[EAM (force field)] TaMoCuAl5 (P4/mmm), under biaxial strain of -2% in the (001) plane: V/N = 16 A^3/atom
[PET-MAD-S 1.6 (machine-learned potential)] zinc silicon phosphide (ZnSiP2) (Fdd2): V/N = 19 A^3/atom